Calculated properties

P on the Si site near the interface of Si3N4 on Si(001), distance from interface 1 into the Si: 1.2 Å by TASK (remark: one site in one model; shallow levels aren't counted) -> thermodynamically stable charge state across the entire band gap of Si 1 e